Relaxed structures from a DFT study of interstitial O near the interface of amorphous Al2O3 on amorphous In3GaZn2O8

They can include metastable forms and reference structures, such as a clean host or a free molecule. Learned potentials proposed many of the starting structures, and made any amorphous part.

A periodic cell (Al52Ga10In30O159Zn20), relaxed in r2SCAN:
271
Lattice="11 0 0 0 11 0 0 0 26.1985" pbc="T T T"
In 8.312 3.509 0.303
O 7.516 9.473 0.28
O 0.268 10.239 0.259
In 2.544 3.752 0.609
O 5.567 7.118 0.573
Zn 6.864 0.22 0.843
Zn 3.525 0.323 0.758
O 9.312 5.183 0.952
O 5.951 3.182 1.147
Ga 5.742 5.226 1.053
O 1.393 7.826 1.096
In 3.53 7.469 1.18
In 9.362 9.189 1.165
O 3.86 5.219 1.428
In 0.143 6.12 1.393
Zn 0.025 2.503 1.598
O 9.155 2.273 1.713
O 3.296 9.694 1.821
O 3.295 2.049 1.911
Zn 1.354 9.791 1.973
O 1.065 4.005 2.272
O 9.451 7.509 2.423
O 5.838 0.118 2.48
O 0.857 0.855 2.571
Zn 8.496 5.719 2.645
O 8.835 10.583 2.626
O 6.571 5.635 2.73
In 5.32 2.133 2.805
O 4.004 7.26 3.221
Zn 4.1 5.177 3.423
Ga 10.338 0.157 3.518
Ga 2.338 1.597 3.475
Zn 8.846 2.768 3.531
O 0.609 6.565 3.586
O 0.235 9.486 3.628
In 4.312 9.515 3.63
O 7.15 1.994 3.956
O 9.448 4.542 3.999
Ga 10.198 7.748 4.131
O 4.702 3.538 4.215
O 6.18 8.938 4.231
In 7.27 10.731 4.191
O 3.532 0.421 4.305
In 0.649 4.473 4.299
Zn 2.345 7.153 4.32
O 10.029 1.552 4.622
In 6.417 6.891 4.551
O 2.652 5.317 4.84
O 1.764 2.62 4.896
O 8.544 7.154 5.033
O 2.958 8.754 5.238
Zn 1.182 9.521 5.368
In 6.309 2.903 5.642
O 8.843 10.188 5.612
O 6.848 5.016 5.679
O 10.859 8.12 5.898
O 6.322 0.51 6
Zn 4.287 0.539 6.077
In 8.958 5.028 6.051
In 3.133 3.919 6.21
O 0.108 4.877 6.291
O 5.17 6.962 6.276
In 9.164 1.074 6.488
Zn 1.178 1.615 6.517
O 4.512 2.411 6.63
O 8.135 2.979 6.753
In 8.873 8.428 6.861
O 1.197 10.68 6.863
Zn 0.394 6.59 7.07
In 3.899 8.276 7.145
Zn 5.864 5.507 7.322
O 10.627 1.984 7.54
O 4.288 10.324 7.631
O 2.119 2.86 7.741
O 9.373 6.45 7.664
O 1.794 7.778 7.874
O 7.17 8.758 8.029
In 6.426 10.773 8.01
O 4.169 4.749 8.084
Ga 0.94 9.49 8.213
O 8.354 0.569 8.385
In 3.99 2.573 8.714
O 10.183 9.173 8.792
O 5.941 1.729 8.911
In 7.777 2.785 8.854
O 6.832 4.836 8.914
In 0.383 3.037 9.109
Zn 8.641 5.61 9.25
O 4.368 8.057 9.267
O 9.445 3.861 9.703
Zn 2.296 7.51 9.819
O 1.806 9.675 9.844
In 3.94 10.136 9.878
O 3.241 1.109 10.02
In 6.57 8.198 9.965
In 4.841 5.208 10.057
In 9.273 0.07 10.161
O 6.059 10.246 10.211
Ga 10.17 8.054 10.334
O 10.836 1.368 10.407
O 1.852 3.737 10.39
O 8.515 7.206 10.416
O 0.545 6.909 10.615
Zn 1.474 0.446 10.675
O 4.643 3.257 10.727
Zn 5.964 1.629 10.918
O 7.955 1.661 10.871
O 3.213 6.306 11.06
O 6.027 6.495 11.166
O 9.861 9.517 11.514
Ga 3.009 2.729 11.563
In 9.252 2.932 11.835
In 1.443 5.303 11.839
O 3.72 9.536 12.009
Zn 7.891 6.355 12.131
O 2.095 1.281 12.334
In 4.488 7.484 12.292
O 10.854 4.001 12.408
O 7.948 4.499 12.572
O 6.252 8.591 12.639
O 5.287 1.241 12.68
O 2.891 4.059 12.849
Zn 5.511 10.359 12.769
O 10.003 1.393 13.3
Ga 9.912 8.954 13.288
O 8.693 7.553 13.484
Ga 0.821 1.428 13.606
In 2.444 9.465 13.641
O 0.614 8.368 13.725
O 0.916 5.649 14.021
O 3.396 7.524 13.999
Al 10.953 4.213 14.135
Ga 5.871 2.054 14.195
O 5.673 3.899 14.232
Al 7.528 4.2 14.261
Zn 3.842 4.495 14.349
O 7.681 2.4 14.47
In 7.119 8.499 14.557
O 1.29 10.936 14.58
O 0.908 2.869 14.742
O 6.33 10.443 14.655
O 9.391 9.91 14.809
Al 0.738 7.079 14.941
O 9.427 4.492 14.982
In 9.125 1.066 15.208
O 7.266 5.691 15.332
O 3.044 9.376 15.718
O 10.192 7.238 15.848
Al 3.626 7.626 15.842
O 5.221 1.562 15.917
O 4.031 5.752 15.893
Al 8.959 5.947 15.928
O 5.604 7.668 15.921
O 1.905 6.878 16.22
Al 6.123 0.053 16.271
O 2.978 3.51 16.29
Al 9.744 8.943 16.294
Al 1.793 10.51 16.27
Al 5.756 5.834 16.369
Al 1.201 2.63 16.499
O 8.059 8.456 16.609
O 10.364 2.049 16.701
Al 2.354 5.18 16.681
O 7.804 0.381 16.786
O 2.023 1.128 16.887
Al 4.513 2.855 16.948
O 0.255 9.708 16.941
O 0.614 4.3 17.056
O 5.716 4.164 17.214
Al 9.758 3.563 17.421
O 5.475 9.839 17.378
O 8.867 5.14 17.503
Al 6.515 8.266 17.468
O 8.018 2.865 17.837
O 3.838 7.746 17.845
O 6.604 6.396 17.946
Al 7.249 4.442 18.102
O 2.558 10.243 18.217
Al 7.89 1.208 18.342
Al 4.062 9.402 18.324
O 4.173 2.011 18.443
O 2.522 5.298 18.436
Al 2.506 1.119 18.715
Al 0.802 9.614 18.678
O 1.398 2.567 18.822
Al 2.682 6.961 18.921
Al 1.086 4.369 19.081
O 6.443 0.591 19.172
O 10.158 3.489 19.223
O 1.298 7.992 19.157
O 6.801 8.545 19.228
O 10.127 9.091 19.294
O 9.297 0.878 19.374
O 0.01 5.743 19.474
O 0.761 0.206 19.571
Al 10.857 1.849 19.552
Al 7.194 6.813 19.665
Al 5.03 1.528 19.947
O 7.485 4.733 19.862
Al 10.641 7.436 19.921
Al 9.407 5.043 20.005
O 8.896 6.813 20.045
O 4.503 9.366 20.117
Al 6.351 9.992 20.279
Al 9.443 10.352 20.276
O 3.322 0.862 20.401
O 3.419 6.78 20.509
O 5.904 6.389 20.828
O 5.873 2.831 20.928
O 1.819 4.308 20.883
O 7.934 10.207 21.083
Al 4.803 7.769 21.226
O 0.401 1.912 21.297
Al 6.088 4.644 21.289
O 5.527 0.351 21.393
Al 0.915 0.198 21.473
Al 3.753 10.457 21.503
Al 2.932 5.495 21.602
O 0.128 7.421 21.632
O 2.027 9.827 21.573
O 9.767 4.684 21.72
O 10.372 10.418 21.749
O 6.142 8.763 21.939
Al 1.365 3.099 22.09
O 4.332 4.548 22.165
Al 6.411 1.686 22.252
Al 1.664 8.16 22.412
O 3.631 8.32 22.532
Al 0.147 5.77 22.564
O 8.11 2.145 22.659
Al 7.524 9.515 22.653
O 7.166 4.77 22.778
O 1.929 6.335 22.773
Al 8.711 3.86 22.87
O 2.746 2.38 22.983
O 0.683 4.084 23.319
O 3.942 10.92 23.319
Al 10.422 10.012 23.444
O 0.962 0.397 23.471
Al 4.11 3.389 23.495
O 8.951 8.884 23.482
O 6.995 0.013 23.608
O 5.556 2.365 23.672
Al 2.598 0.854 23.912
O 5.122 6.402 23.909
O 0.64 8.754 23.869
O 10.16 5.981 24.019
Al 4.297 7.865 24.071
Al 8.316 1.243 24.221
Al 6.631 5.7 24.212
Al 5.353 10.763 24.378
O 9.254 3.53 24.527
Al 9.329 7.414 24.487
O 9.757 0.314 24.559
O 5.452 9.044 24.765
Al 10.945 4.155 24.912
O 7.622 7.052 24.859
O 3.998 3.417 25.274
O 2.993 7.708 25.27
Al 0.419 0.772 25.371
O 2.683 9.191 25.411
O 2.253 0.853 25.602
O 7.409 1.758 25.648
Al 5.651 2.59 25.598
O 6.579 4.562 25.562
Al 0.926 8.643 25.675
O 5.13 0.739 25.841
O 0.275 2.504 25.82
Al 6.585 8.159 25.823
O 10.216 7.924 25.911
O 1.07 5.05 25.978

A periodic cell (Al52Ga10In30O159Zn20, charge +2), relaxed in r2SCAN:
271
Lattice="11 0 0 0 11 0 0 0 26.1985" pbc="T T T"
In 8.247 3.526 0.329
O 7.5 9.485 0.32
O 0.26 10.137 0.26
O 5.487 7.125 0.501
In 2.527 3.762 0.65
Zn 6.84 0.24 0.822
Zn 3.546 0.34 0.774
O 9.177 5.202 1.007
Ga 5.714 5.263 1.022
O 5.997 3.236 1.137
O 1.342 7.771 1.091
In 3.471 7.433 1.21
In 9.347 9.163 1.16
In 0.044 6.096 1.377
O 3.85 5.203 1.464
Zn 0.03 2.428 1.605
O 9.159 2.27 1.699
O 3.279 9.665 1.777
O 3.31 2.042 1.921
Zn 1.341 9.751 1.968
O 1.042 3.945 2.285
O 9.434 7.499 2.434
O 5.826 0.129 2.483
O 0.867 0.813 2.577
O 8.847 10.565 2.64
O 6.496 5.68 2.744
Zn 8.435 5.723 2.721
In 5.349 2.16 2.787
O 3.988 7.275 3.236
Zn 4.156 5.189 3.445
Ga 10.348 0.12 3.537
Ga 2.343 1.573 3.474
Zn 8.879 2.743 3.525
O 0.596 6.542 3.582
O 0.248 9.455 3.641
In 4.29 9.507 3.606
O 7.169 1.996 3.948
O 9.433 4.523 4.019
Ga 10.203 7.736 4.132
O 4.722 3.524 4.238
In 7.267 10.729 4.176
O 3.509 0.386 4.319
In 0.652 4.467 4.294
Zn 2.326 7.14 4.325
O 6.144 8.957 4.283
O 10.058 1.53 4.635
In 6.411 6.911 4.577
O 2.664 5.304 4.824
O 1.783 2.601 4.905
O 8.537 7.138 5.034
O 2.938 8.743 5.251
Zn 1.175 9.521 5.393
O 8.837 10.177 5.612
In 6.328 2.876 5.651
O 6.847 5.008 5.717
O 10.852 8.111 5.903
O 6.345 0.53 6.004
Zn 4.307 0.523 6.065
In 8.971 5.012 6.066
In 3.159 3.897 6.174
O 0.125 4.881 6.287
O 5.131 6.91 6.28
In 9.18 1.048 6.491
Zn 1.17 1.64 6.518
O 4.515 2.393 6.645
O 8.156 2.967 6.766
In 8.881 8.414 6.864
O 1.093 10.714 6.873
Zn 0.402 6.59 7.076
In 3.886 8.273 7.136
Zn 5.85 5.487 7.33
O 10.619 2.123 7.476
O 4.3 10.314 7.621
O 2.109 2.868 7.746
O 9.378 6.432 7.667
O 1.788 7.793 7.873
O 7.155 8.738 7.997
In 6.444 10.765 8.005
O 4.172 4.731 8.094
Ga 0.926 9.496 8.229
O 8.38 0.573 8.39
In 3.997 2.556 8.719
O 10.174 9.161 8.791
O 5.954 1.722 8.923
In 7.789 2.77 8.869
O 6.817 4.837 8.908
In 0.377 3.06 9.152
Zn 8.645 5.602 9.254
O 4.354 8.038 9.252
O 9.434 3.857 9.719
Zn 2.309 7.511 9.816
O 1.822 9.668 9.846
In 6.578 8.181 9.939
In 3.96 10.12 9.876
O 3.261 1.09 10.008
In 4.839 5.204 10.082
In 9.267 0.062 10.19
O 6.081 10.224 10.187
O 10.874 1.32 10.31
Ga 10.173 8.052 10.337
O 1.872 3.756 10.394
O 8.518 7.2 10.406
O 0.556 6.906 10.589
Zn 1.504 0.44 10.679
O 4.644 3.246 10.734
Zn 5.964 1.61 10.924
O 7.959 1.656 10.882
O 3.218 6.309 11.066
O 6.03 6.512 11.166
O 9.869 9.514 11.512
Ga 3.012 2.752 11.585
In 1.428 5.329 11.85
In 9.206 2.937 11.904
O 3.755 9.549 12.02
Zn 7.904 6.375 12.138
O 2.091 1.306 12.32
In 4.497 7.469 12.322
O 10.859 3.978 12.394
O 7.931 4.524 12.571
O 5.282 1.232 12.678
O 6.244 8.601 12.669
Zn 5.493 10.353 12.824
O 2.914 4.096 12.858
O 10.018 1.387 13.291
Ga 9.924 8.974 13.298
O 8.692 7.579 13.466
Ga 0.833 1.435 13.622
O 0.624 8.377 13.706
In 2.454 9.462 13.655
O 0.894 5.675 13.974
O 3.394 7.52 14.006
Al 10.958 4.223 14.126
Ga 5.876 2.068 14.192
O 5.665 3.909 14.219
Al 7.517 4.219 14.265
O 7.696 2.41 14.409
Zn 3.823 4.473 14.423
In 7.144 8.505 14.587
O 6.35 10.465 14.632
O 1.312 10.945 14.58
O 0.95 2.9 14.726
O 9.396 9.918 14.815
Al 0.746 7.089 14.93
O 9.433 4.498 14.972
In 9.126 1.077 15.209
O 7.272 5.7 15.336
O 3.069 9.388 15.71
O 10.195 7.246 15.827
O 5.226 1.577 15.903
O 4.042 5.777 15.925
Al 8.969 5.954 15.929
Al 3.633 7.637 15.868
O 5.619 7.675 15.922
O 1.909 6.891 16.204
Al 6.125 0.07 16.261
O 3.003 3.549 16.292
Al 9.76 8.949 16.304
Al 1.82 10.523 16.287
Al 5.767 5.848 16.39
Al 1.229 2.658 16.498
O 8.07 8.46 16.61
O 10.392 2.075 16.658
Al 2.373 5.224 16.736
O 7.805 0.393 16.764
O 2.052 1.156 16.866
O 0.28 9.696 16.934
Al 4.524 2.859 16.962
O 0.649 4.33 17.063
O 5.731 4.167 17.209
O 5.487 9.848 17.34
Al 9.767 3.568 17.402
O 8.888 5.15 17.502
Al 6.516 8.285 17.471
O 8.038 2.865 17.782
O 3.86 7.764 17.87
O 6.618 6.395 17.961
Al 7.269 4.438 18.092
O 2.552 10.254 18.174
Al 7.877 1.218 18.33
Al 4.079 9.441 18.318
O 4.172 2.014 18.448
O 2.545 5.341 18.493
Al 2.508 1.13 18.716
Al 0.835 9.595 18.674
O 1.397 2.573 18.803
Al 2.798 6.986 19.049
Al 1.107 4.369 19.084
O 6.435 0.624 19.161
O 10.163 3.487 19.195
O 1.357 7.986 19.223
O 6.817 8.566 19.215
O 9.297 0.864 19.336
O 10.144 9.071 19.264
O 0.763 0.207 19.536
Al 10.848 1.843 19.523
O 0.023 5.733 19.503
Al 7.193 6.861 19.663
O 7.526 4.659 19.853
Al 10.648 7.43 19.895
Al 5.019 1.524 19.962
Al 9.403 5.013 19.993
O 8.902 6.795 20.031
O 4.497 9.543 20.038
Al 9.413 10.331 20.234
Al 6.291 9.978 20.274
O 3.28 0.918 20.43
O 3.524 6.742 20.648
O 5.858 2.84 20.949
O 1.809 4.269 20.891
O 6.007 6.33 20.874
O 7.907 10.208 21.052
O 0.361 1.896 21.279
Al 6.197 4.594 21.255
Al 0.895 0.189 21.418
O 5.529 0.385 21.409
O 2.005 9.833 21.543
Al 3.746 10.446 21.452
Al 2.905 5.436 21.637
O 0.105 7.428 21.626
O 9.781 4.635 21.694
Al 4.925 7.463 21.748
O 10.353 10.396 21.709
O 6.107 8.798 21.944
Al 1.321 3.069 22.09
Al 6.424 1.695 22.263
O 4.3 4.544 22.276
Al 1.659 8.188 22.398
Al 0.064 5.748 22.566
O 3.533 8.351 22.616
Al 7.504 9.56 22.634
O 8.107 2.197 22.692
O 1.834 6.32 22.739
O 7.175 4.778 22.801
Al 8.744 3.919 22.937
O 2.681 2.342 23.011
O 0.645 4.061 23.337
O 3.929 10.89 23.305
Al 10.395 10.02 23.411
O 0.913 0.369 23.458
Al 4.059 3.32 23.511
O 5.195 6.722 23.52
O 8.917 8.908 23.469
O 7.004 0.044 23.614
O 5.518 2.319 23.691
Al 2.562 0.786 23.874
O 9.934 5.978 23.886
O 0.615 8.758 23.866
Al 6.543 5.787 24.128
Al 8.344 1.293 24.239
Al 4.148 8.001 24.205
Al 5.35 10.836 24.36
Al 9.226 7.423 24.453
O 9.744 0.291 24.586
O 9.285 3.439 24.59
O 5.382 9.127 24.845
O 7.524 7.101 24.859
Al 0.002 3.923 24.952
O 3.941 3.385 25.296
O 2.968 7.187 25.288
O 2.724 8.71 25.33
Al 0.435 0.648 25.363
O 6.426 4.632 25.477
O 2.266 0.608 25.566
Al 5.629 2.615 25.585
O 7.39 1.788 25.652
Al 0.854 8.536 25.659
O 0.387 2.372 25.842
Al 6.537 8.218 25.84
O 5.129 0.774 25.862
O 10.156 7.842 25.891
O 0.965 4.972 26.003

A periodic cell (Al52Ga10In30O159Zn20), relaxed in r2SCAN:
271
Lattice="11 0 0 0 11 0 0 0 26.1985" pbc="T T T"
O 7.623 9.467 0.207
O 0.323 10.046 0.221
In 8.29 3.502 0.393
In 2.575 3.723 0.647
O 5.603 6.987 0.627
Zn 3.636 0.234 0.721
Zn 6.825 0.159 0.736
O 9.223 5.189 1.014
Ga 5.74 5.188 1.126
In 3.526 7.486 1.075
O 1.337 7.71 1.147
In 9.425 9.102 1.105
O 6.003 3.218 1.197
O 3.847 5.181 1.448
In 0.11 6.008 1.427
Zn 0.072 2.402 1.647
O 9.206 2.231 1.719
O 3.22 9.674 1.824
O 3.297 2.002 1.891
Zn 1.312 9.674 1.985
O 1.042 3.976 2.274
O 5.847 0.087 2.417
O 9.46 7.478 2.424
O 0.862 0.774 2.584
O 8.872 10.492 2.613
Zn 8.471 5.717 2.734
In 5.32 2.084 2.802
O 6.544 5.599 2.826
O 3.95 7.257 3.152
Zn 4.113 5.173 3.433
Ga 10.335 0.08 3.545
Ga 2.356 1.518 3.463
Zn 8.87 2.714 3.54
O 0.579 6.499 3.626
In 4.288 9.447 3.604
O 0.248 9.42 3.663
O 7.16 1.949 3.938
O 9.45 4.489 4.029
Ga 10.201 7.72 4.141
In 7.28 10.686 4.149
O 4.711 3.504 4.21
O 6.168 8.91 4.212
O 3.586 0.384 4.286
In 0.656 4.422 4.327
Zn 2.325 7.116 4.275
O 10.047 1.5 4.627
In 6.428 6.874 4.599
O 2.663 5.287 4.842
O 1.783 2.563 4.878
O 8.553 7.116 5.034
O 2.961 8.698 5.237
Zn 1.194 9.466 5.398
In 6.329 2.87 5.628
O 8.858 10.148 5.592
O 6.86 4.982 5.714
O 10.86 8.079 5.922
O 6.36 0.476 5.992
Zn 4.326 0.5 6.065
In 8.97 4.981 6.079
In 3.159 3.872 6.19
O 0.12 4.826 6.323
O 5.172 6.926 6.296
In 9.164 1.03 6.49
Zn 1.186 1.578 6.514
O 4.537 2.372 6.628
O 8.146 2.938 6.758
In 8.89 8.399 6.87
O 1.214 10.645 6.873
Zn 0.404 6.551 7.084
In 3.893 8.245 7.147
Zn 5.869 5.467 7.341
O 10.634 1.944 7.537
O 4.305 10.292 7.622
O 2.132 2.83 7.729
O 9.377 6.415 7.675
O 1.797 7.75 7.888
O 7.177 8.728 8.017
In 6.438 10.746 8.01
O 4.175 4.714 8.092
Ga 0.943 9.463 8.227
O 8.363 0.54 8.397
In 4.001 2.546 8.71
O 10.187 9.148 8.8
O 5.95 1.702 8.919
In 7.784 2.762 8.86
O 6.838 4.808 8.938
In 0.392 3.014 9.097
Zn 8.646 5.588 9.268
O 4.375 8.031 9.266
O 9.456 3.839 9.711
Zn 2.294 7.495 9.833
In 6.571 8.168 9.949
O 1.814 9.651 9.854
In 3.951 10.114 9.873
O 3.248 1.083 10.009
In 4.834 5.194 10.066
In 9.278 0.065 10.18
O 6.072 10.214 10.207
Ga 10.168 8.041 10.347
O 10.85 1.353 10.408
O 1.838 3.73 10.397
O 8.514 7.19 10.426
O 0.541 6.897 10.632
Zn 1.487 0.433 10.673
O 4.639 3.24 10.729
Zn 5.965 1.619 10.921
O 7.96 1.66 10.883
O 3.212 6.296 11.073
O 6.025 6.483 11.174
O 9.858 9.506 11.524
Ga 3.006 2.734 11.566
In 9.255 2.937 11.848
In 1.434 5.296 11.856
O 3.733 9.532 12.007
Zn 7.886 6.366 12.152
O 2.104 1.28 12.331
In 4.491 7.477 12.301
O 10.842 4.011 12.448
O 7.975 4.516 12.617
O 5.3 1.232 12.683
O 6.256 8.577 12.662
Zn 5.519 10.348 12.772
O 2.894 4.061 12.854
O 10.012 1.391 13.3
Ga 9.919 8.956 13.301
O 8.702 7.553 13.507
Ga 0.831 1.438 13.604
In 2.453 9.475 13.638
O 0.622 8.376 13.728
O 0.919 5.655 14.045
O 3.395 7.54 14.003
Ga 5.884 2.046 14.196
O 5.673 3.894 14.242
Al 10.956 4.22 14.177
Al 7.516 4.202 14.289
Zn 3.836 4.48 14.368
O 7.693 2.405 14.476
In 7.131 8.517 14.571
O 1.298 10.944 14.575
O 0.921 2.869 14.749
O 6.338 10.459 14.662
O 9.395 9.915 14.82
Al 0.748 7.095 14.951
O 9.45 4.475 15.088
In 9.144 1.073 15.211
O 7.273 5.698 15.351
O 3.065 9.4 15.72
Al 3.632 7.648 15.845
O 5.232 1.577 15.923
O 4.035 5.777 15.889
O 10.205 7.258 15.862
O 5.61 7.691 15.928
Al 8.957 5.986 15.96
O 1.916 6.911 16.228
Al 6.132 0.069 16.279
O 2.995 3.537 16.279
Al 9.756 8.961 16.313
Al 1.81 10.53 16.263
Al 5.754 5.862 16.378
Al 1.22 2.648 16.511
O 8.069 8.458 16.624
O 10.381 2.06 16.706
Al 2.362 5.209 16.68
O 7.817 0.395 16.783
O 2.055 1.147 16.873
Al 4.527 2.881 16.942
O 0.277 9.729 16.936
O 0.633 4.335 17.022
O 5.718 4.195 17.214
Al 9.762 3.611 17.348
O 5.483 9.86 17.389
O 8.872 5.195 17.548
Al 6.516 8.285 17.48
O 8.021 2.908 17.797
O 3.847 7.764 17.863
O 6.592 6.426 17.958
Al 7.245 4.477 18.107
O 2.574 10.274 18.227
Al 7.896 1.254 18.321
Al 4.069 9.419 18.334
O 4.185 2.059 18.443
O 2.532 5.32 18.437
Al 2.525 1.156 18.702
Al 0.821 9.644 18.676
O 1.41 2.599 18.784
Al 2.693 6.978 18.946
O 6.445 0.646 19.149
Al 1.085 4.398 19.064
O 10.176 3.525 19.157
O 1.315 8.026 19.172
O 6.786 8.576 19.242
O 10.13 9.121 19.262
O 9.289 0.913 19.364
O 0.025 5.787 19.438
O 0.751 0.242 19.547
Al 10.852 1.883 19.506
Al 7.186 6.845 19.678
O 7.472 4.78 19.863
Al 9.411 5.071 19.928
Al 10.635 7.469 19.895
Al 5.046 1.591 19.952
O 8.898 6.845 20.012
O 4.506 9.402 20.136
Al 9.436 10.376 20.248
Al 6.342 10.05 20.26
O 3.33 0.923 20.389
O 3.419 6.796 20.544
O 5.897 2.893 20.933
O 1.818 4.336 20.888
O 5.912 6.446 20.87
O 7.926 10.212 21.051
O 0.387 1.945 21.256
Al 6.121 4.695 21.313
Al 4.797 7.81 21.293
O 5.559 0.416 21.372
Al 0.884 0.231 21.454
O 2.01 9.867 21.516
Al 3.731 10.513 21.46
O 9.81 4.68 21.614
Al 2.914 5.519 21.643
O 0.091 7.474 21.618
O 10.347 10.438 21.736
O 6.1 8.828 22.036
Al 1.311 3.138 22.076
Al 6.541 1.74 22.212
O 4.338 4.587 22.22
Al 1.633 8.199 22.366
Al 0.056 5.804 22.517
O 3.553 8.331 22.541
O 8.155 2.362 22.678
Al 7.523 9.598 22.656
O 7.134 4.893 22.837
O 1.843 6.346 22.782
O 2.686 2.433 23.006
Al 8.803 4.181 22.996
O 3.904 10.962 23.248
O 0.596 4.095 23.328
O 0.941 0.437 23.415
Al 10.4 10.019 23.435
O 7.07 0.143 23.531
Al 4.106 3.364 23.484
O 8.933 8.912 23.477
O 5.501 2.228 23.628
O 9.719 5.915 23.738
Al 2.563 0.867 23.864
O 0.702 8.832 23.857
O 4.966 6.515 24.052
Al 5.388 0.171 24.204
Al 8.51 1.516 24.236
Al 4.03 7.922 24.155
Al 6.484 5.782 24.265
Al 9.16 7.399 24.445
O 9.794 0.332 24.584
O 9.339 3.377 24.6
O 5.322 9.248 24.691
O 7.468 7.142 24.887
Al 0.071 3.826 24.968
O 4.01 3.427 25.259
O 2.748 8.01 25.316
Al 0.488 0.585 25.389
O 2.315 0.573 25.541
O 6.539 4.516 25.512
O 7.434 1.817 25.628
Al 5.698 2.688 25.616
Al 0.97 8.386 25.62
O 5.155 0.895 25.813
O 10.23 7.745 25.797
O 0.451 2.313 25.869
O 1.01 4.933 25.968
Al 6.483 8.22 25.962
O 4.989 9.342 26.174
